Calculated properties

AM05 run on monoclinic NaHSe [P21/m, No. 11] finished: mean electron mass = 0.27 m_e
DFT-PBEsol run on CsLu2F7 [Cmmm] finished: mean electron mass = 0.52 m_e
DFT-PBEsol run on tetragonal GaB4P4Sb [I-4, No. 82] finished: mean electron mass = 0.31 m_e
optPBE-vdW run on Pb4Sn2SeSTe4 [C2] (remark: doubtful) finished: mean electron mass = 0.15 m_e
DFT-r2SCAN run on BiTeF [P63mc] (remark: doubtful) finished: mean electron mass = 0.30 m_e
SCAN run on rhombohedral NaAlSn2O6 [R3, No. 146] finished: mean electron mass = 0.30 m_e
DFT-r2SCAN run on monoclinic Ga6P3Sb2As [Cm, No. 8] finished: mean electron mass = 0.23 m_e
rVV10 run on orthorhombic B3PN2 [Cmcm, No. 63] (remark: doubtful: the cells may differ in a second way, such as a distortion that only some of them made, so their differences needn't come from the stated change) finished: mean electron mass = 0.57 m_e
DFT-r2SCAN run on monoclinic YCuS2 [P2/m, No. 10] finished: mean electron mass = 0.46 m_e
LDA (VWN) run on MnAlSi [I4mm] (remark: doubtful) finished: mean electron mass = 0.97 m_e
r2SCAN+rVV10 run on monoclinic PbTa2O6 [C2/m, No. 12] finished: mean electron mass = 0.98 m_e
r2SCAN+D3(BJ) run on monoclinic Bi3SbS4F4 [Pm, No. 6] finished: mean electron mass = 0.52 m_e